Computed values

At the HSE06 on r2SCAN geometries level, a Zn atom (bonded to 5 O; 2.81 Å from the defect) at interstitial H (charge -1; as a hydroxyl; nearest metals Ga at 2.3 Å, Ga at 2.3 Å, Zn at 2.8 Å, Zn at 3.0 Å and In at 3.0 Å) in a-In–Ga–Zn–O with cation ratio In:Ga:Zn = 1:2:1 (remark: such values missed their lab check; a learned potential made the glass; metals trap two of the electrons, and in HSE06 such forms are almost never as stable as charge +1; includes a lasting rearrangement of the glass) shows a C_Q (e²qQ/h) of ⁶⁷Zn of 23.5 MHz. According to r2SCAN, an O atom (bonded to 3 In; 3.72 Å from the defect) at an O vacancy (charge 0; the missing O was bonded to 3 In; nearest metals In at 1.8 Å, In at 1.9 Å, In at 2.4 Å, Zn at 3.0 Å and In at 3.8 Å) in a-In-Zn-O (cation ratio In:Zn = 5:1) (remark: such values missed their lab check; a learned potential made the glass) has a ¹⁷O quadrupolar coupling constant C_Q of 4.84 MHz and a quadrupolar asymmetry parameter η_Q of 0.52. According to rev-vdW-DF2 with HSE06 band edges, a Pt interstitial in monoclinic ordered Ga0.125Al0.875N (#8) (atomically ordered alloy, each species in equilibrium with its pure elemental phase) (remark: a lower state may be missing; not converged with the cell's size; not checked against measurements) has a ΔH_f (E_F = E_VBM + E_g/2) of 7.76 eV and a lowest-formation-energy charge state at midgap of 0.00 e. At the r2SCAN level, a pair made of B substituting for Ga and Li substituting for Ga in wurtzite GaN (charge -2, C1 symmetry, local vibrational mode: the 8th highest of 8 found about its light atoms, in a phonon gap) (remark: further local modes may be missing) shows a modal KE fraction (N neighbour, 1.55 Å from defect B) of 0.38, a fraction of the mode's kinetic energy on a nearby Li atom of 0.15, a proportion of the vibrational mode's kinetic energy localised on the boron of the defect of 0.11 and a modal KE fraction (N neighbour, 1.69 Å from defect B) of 0.03. According to transition-state theory on HSE06-D3(BJ)//r2SCAN+rVV10 with a ωB97M-V cluster correction, the reaction O-H* + SiI4 → O-SiI3* + HI (first ligand exchange) on SiO2 (amorphous, OH coverage 4.1 nm⁻²) (in-plane supercell area of 1.45 nm²) (remark: r2SCAN+rVV10 missed its lab check on barriers; one patch of a glass that a learned potential made) has a log10 of the reaction rate per free site (s⁻¹) from the gas phase at 1 Torr and 200 °C of -4.5, a log10 of the reaction rate per free site (s⁻¹) from the gas phase at 1 Torr and 300 °C of -3.9, a log10 of the reaction rate per free site (s⁻¹) from the gas phase at 1 Torr and 400 °C of -3.4, a log10 k for the surface reaction of the adsorbed reactant (k in s⁻¹, 100 °C) of -7.0, a log10 k for the surface reaction of the adsorbed reactant (k in s⁻¹, 200 °C) of -3.0 and a log10 k for the surface reaction of the adsorbed reactant (k in s⁻¹, 300 °C) of -0.5. According to optB86b-vdW on r2SCAN geometries, migration of the Nb interstitial in tetragonal Ti2CN (#141) (ordered phase of the alloy) (remark: not checked against measurements) has an E_m along [010] of 1.77 eV, a migration barrier in all three dimensions of 2.39 eV, a solution energy at the highest saddle point, relative to bulk Nb of 10.64 eV, an energy of the true interstitial relative to the lowest-energy configuration, in which it occupies a host site of 1.26 eV and a migration barrier for purely interstitial diffusion, without occupying a host lattice site of 1.14 eV. At the r2SCAN level, a periodically ordered alloy containing 1 Bi_As per 8 As lattice sites in GaAs (#216) (electrically neutral F-43m cell of Ga8As7Bi, tensile test along [111], fully relaxed apart from the imposed strain) shows a true stress σ at a tensile strain of 1% of 1.27 GPa, a true stress σ at a tensile strain of 2.5% of 3.06 GPa, a true stress σ at a tensile strain of 5% of 5.83 GPa, a true stress σ at a tensile strain of 7.5% of 8.21 GPa, a true stress σ at a tensile strain of 10% of 10.0 GPa and a true stress σ at a tensile strain of 12.5% of 11.2 GPa. At the PW6B95-D3(BJ)//ωB97X-D3(BJ) level, the entrance-channel complex of the gas-phase TaClF4 + HCl → TaCl2F3 + HF protolysis (spin multiplicity 1) (remark: not checked against measurements) shows a H_rel (298 K, separated reactants as zero) of -25.8 kJ mol⁻¹. According to LAK on r2SCAN geometries, an O atom (bonded to 1 In, 1 Ga and 1 Zn; 2.84 Å from the defect) at an O vacancy with one H 2.9 Å away (charge -1; as H on metal; the missing O was bonded to 1 Ga and 2 Zn; the metals nearest to the vacant site are Ga at 1.5 Å, Zn at 1.7 Å, Zn at 1.8 Å, Zn at 2.7 Å and Ga at 3.3 Å) in a-In–Ga–Zn–O with cation ratio In:Ga:Zn = 1:3:6 (remark: such values missed their lab check; a learned potential made the glass; metals trap two of the electrons, and in HSE06 such forms are almost never as stable as charge +1) has a ¹⁷O quadrupolar coupling constant C_Q of 4.48 MHz. At the optB88-vdW//rev-vdW-DF2 level, the reaction H2O* → OH* + H* on Rh(111) precovered with 1.3 hfac per nm² (1.57 nm² cell, hfac: hexafluoroacetylacetonate) (remark: not checked against measurements) shows a reaction energy for separately adsorbed reactants and products of 0.42 eV. According to PBEsol at r2SCAN's lattice, a pair made of C substituting for Al and C substituting for O in alpha-Al2O3 (charge 0, C1 symmetry, local vibrational mode: the 2nd highest of 3) (remark: its lab check passed, but had no case like this) has an ω_harm of 1088 cm-1. According to r2SCAN, cubic ScAl3 (#221) (L1_2 structure, at 2 GPa hydrostatic tension, shear on (111) along [11-2], other stresses relaxed, stress and strain measured from the hydrostatically stretched state) has a volume strain ε_V under 1.4% applied shear strain of 0.0 %, a volume strain ε_V under 3.5% applied shear strain of 0.1 %, a volume strain ε_V under 7% applied shear strain of 0.3 %, a volume strain ε_V under 10.5% applied shear strain of 0.8 %, a volume strain ε_V under 12.2% applied shear strain of 1.1 % and a volume strain ε_V under 14% applied shear strain of 1.5 %.